Calculations on Sc replacing Si (Sc_Si) in 3C-SiC (charge -1, no free-carrier scattering) with r²SCAN + T-matrix and Boltzmann transport (remark: this method missed its lab check on dopants that give free carriers; the defect's scattering is probably a little low; may not be converged in the phonon mesh) yield a κ_lat(300 K) at a defect concentration of 1×10¹⁷ cm⁻³ of 504 W m-1 K-1, a κ_L at 300 K with 1 × 10¹⁸ defects/cm³ of 491 W m-1 K-1, a k_L (300 K, defect conc. 1e19 cm⁻³) of 417 W m-1 K-1, a k_ph (300 K, defect conc. 1e20 cm⁻³) of 258 W m-1 K-1 and a lattice part of the thermal conductivity at 300 K with 1 × 10²¹ defects per cm³ of 119 W m-1 K-1.